First-principles data

At the r2SCAN+rVV10 level, CaICl [R-3m, No. 166] shows an atomic volume of 33 Å^3/atom.

At the r²SCAN level, EuRh2P2 [I4/mmm, No. 139] shows a largest local moment of 6.83 μ_B, a saturation magnetic polarisation J_s of 0.00 T, a magnitude of the spin polarization at the Fermi level of 0.0 % and an E(lowest non-FM order) − E(FM) of -25 meV per magnetic atom.

At the r²SCAN level, Ag2MnGaTe4 [Pmn21, No. 31] shows a volumetric mass density of 5.73 g/cm³, an E_coh per atom of 2.91 eV per atom and an electronic DOS g(E_F) of 0.321 per eV per atom.

At the r²SCAN level, Cs2BiGaI6 [Fm-3m, No. 225] shows a calculated VBM–CBM gap of 0.7 eV.

According to r²SCAN, La6RuSi3 [Immm] has an enthalpy of formation of -0.6 eV per atom.

According to r²SCAN, Ni2In-type SrH2 has an enthalpy of formation of -0.6 eV per atom. As measured, SrH2 (Pnma) has a formation enthalpy of -43 kcal/mol (298 K).

According to r²SCAN, CeNi5P3 [Cmcm, No. 63] has an enthalpy of formation of -0.9 eV per atom.

According to HSE, scheelite LiDyF4 (remark: 4f levels left out) has a calculated VBM–CBM gap of 10.4 eV.

According to r2SCAN+rVV10, PbLa3Te3 [C2, No. 5] has a calculated VBM–CBM gap of 0.1 eV.

According to r2SCAN+rVV10, KBi2CdO6 [P-1, No. 2] has a bulk modulus K of 43 GPa.

According to GGA-PBE, trirutile-type MgTa2O6 has a total magnetic moment per atom of 0.0 μ_B/atom.

According to HSE, HoErN2 [R-3m, No. 166] (remark: 4f levels left out) has a calculated VBM–CBM gap of 0.9 eV.

At the r²SCAN level, KLuO2 [R-3m, No. 166] shows a calculated VBM–CBM gap of 4.2 eV.

According to r²SCAN, CdRh2Se4 [Fd-3m, No. 227] has an enthalpy of formation of -0.6 eV per atom.

According to GGA-PBE, TaCoGe [F-43m] has a calculated VBM–CBM gap of 1.2 eV.

According to HSE, BaSi3P2S4 [C2, No. 5] has a calculated E_g^dir of 3.18 eV.